Germanium at the aluminum position (GeAl) in Ag₇Al (P4/mmm, #123) (1 in 4) was studied in OFR2 (remark: doubtful: it includes the strain energy of another functional's geometry), where its ΔE_sub equals 0.7 eV.
Mn2Co (I41/amd) was studied in MEAM (force field) (remark: not the ground state), where its C44 equals 67.87 GPa, its Poisson's ratio (Hill) equals 0.359, its longitudinal wave velocity of the polycrystalline aggregate equals 5.350 km/s, its polycrystalline transverse sound velocity equals 2.507 km/s and its ΘD (elastic) equals 369.6 K.
Within BEEF-vdW, scandium at the yttrium position (ScY) in Y₂Co₃ZnGe₄ (C222, #21) (1 in 6) (remark: doubtful: it includes the strain energy of another functional's geometry) is found to have a ΔE_sub of 0.7 eV.
Platinum at the cobalt position (PtCo) in ZrTaCoSi₂ (I4̄m2, #119) (1 in 5) was studied in HSE06 hybrid DFT (remark: doubtful: it includes the strain energy of another functional's geometry), where its ΔE_sub equals -0.2 eV.
Within HSE06 hybrid DFT, indium at the gold position (InAu) (next to 6 Au and 6 Pd) in Pd₂Au₇ (P3̄1m, #162) (1 in 21) (remark: doubtful) is found to have an electronic density of states near the Fermi level (within about 0.4 eV) of 0.248 states/eV per atom.
Pd₃Ag₂Sn (C2/m, #12) was studied in r2SCAN+SOC, where its electronic density of states near the Fermi level (within about 0.4 eV) equals 0.285 states/eV per atom.
Within HISS+SOC, the (010) surface of SrCuBiSe3 (P21/m) (6.1 Å film) is found to have an electron affinity (EA) of 4.1 eV.
Antimony at the tantalum position (SbTa) in C40 tantalum disilicide (16.7% Sb) was studied in r2SCAN meta-GGA, where its electronic density of states near the Fermi level (within about 0.4 eV) equals 0.249 states/eV per atom.